When Sc2OsAl in P4/mmm is calculated with r²SCAN, the surface energy of the lowest termination of the easiest face is 0.79 J/m² and the work function of the lowest termination of the easiest face is 2.99 eV.
We ran r²SCAN on Al3Mn4 in C2/m and found that its surface energy of the lowest termination of the easiest face is 1.43 J/m² and its work function of the lowest termination of the easiest face is 4.16 eV.